{"compound": "InGaZnO4 in the amorphous phase", "system": "O atom (neighbours Zn at 1.87 Å (which has 4 O), Zn at 1.87 Å (3 O), In at 2.05 Å (5 O); 2.54 Å from the defect) at an O vacancy (charge +2; the missing O was bonded to 1 In, 1 Ga and 1 Zn; nearest metals In at 2.1 Å, Zn at 2.2 Å, Ga at 2.4 Å, Zn at 2.9 Å and Zn at 3.0 Å)", "method": "LAK on r²SCAN geometries", "remark": "such values missed their lab check; a learned potential made the glass", "electric quadrupole coupling constant C_Q of the O-17 nucleus [MHz]": 4.90, "asymmetry parameter of the nuclear quadrupole interaction": 0.25}